Computed values

At the PBEsol (partly with r2SCAN force constants) + T-matrix and Boltzmann transport level, a Zn<sub>i</sub> center in 4H-carborundum (4H polytype, neutral charge state, directionally averaged) (remark: the same calculation in r2SCAN missed its lab check; from a small supercell, whose images affect the defect strongly) shows a threshold defect concentration (10% decrease in lattice thermal conductivity κ<sub>lat</sub>, 300 K) of 2e+18 per cm³ and a threshold defect concentration (50% decrease in lattice thermal conductivity κ<sub>lat</sub>, 300 K) of 3.7e+19 per cm³.